First-principles data

hydroxylated wz-ZnO(0001) slab with a bridging OH surface density of 5.6 nm⁻², reaction O-H* + Hf(NMe2)4 → O-Hf(NMe2)3* + HNMe2 (Hf(NMe2)4 = tetrakis(dimethylamido)hafnium) at a full inhibitor layer of (dimethylamino)trimethylsilane (bound by SiMe3(NMe2) + H* → SiC3H9* + C2H7N; 2.8 per nm²), 1.44 nm² surface unit cell by r2SCAN+rVV10 (remark: the polar slab has an unscreened field) -> r‡(H–N) for the reacting atoms 1.23 angstrom, r‡(Hf–O) for the reacting atoms 2.18 angstrom, r‡(O–H) for the reacting atoms 1.32 angstrom, r‡(Hf–N) for the reacting atoms 2.25 angstrom
bare (110) face of tungsten, reaction [C6H5N]H* + SiH2(NEt2)2 → [C6H5N]SiH2(NEt2)* + HNEt2 (SiH2(NEt2)2 = bis(diethylamino)silane) at a full inhibitor layer of aniline (bound by aniline → C6H6N* + ½ H2; 2.7 per nm²), 1.48 nm² surface unit cell by r2SCAN+rVV10 (remark: an unconfirmed saddle) -> shorter reacting H-N distance at the transition state 1.28 angstrom, longer of the two reacting H-N distances at the TS 1.34 angstrom, shorter reacting Si-N distance at the transition state 1.84 angstrom, longer of the two reacting Si-N distances at the TS 2.00 angstrom
amorphous HfO₂ film surface with an areal OH density of 6.7/nm², reaction O-H* + Hf(NMe2)4 → O-Hf(NMe2)3* + HNMe2 (Hf(NMe2)4 = tetrakis(dimethylamido)hafnium) at a full inhibitor layer of dichlorodimethylsilane (bound by SiMe2Cl2 + H* → SiC2H6Cl* + HCl; 3.3 per nm²), less one molecule per cell,, 1.19 nm² surface unit cell by r2SCAN+rVV10 (remark: one patch of a glass that a learned potential made) -> r‡(H–N) for the reacting atoms 1.45 angstrom, r‡(Hf–O) for the reacting atoms 2.38 angstrom, r‡(O–H) for the reacting atoms 1.11 angstrom, r‡(Hf–N) for the reacting atoms 2.24 angstrom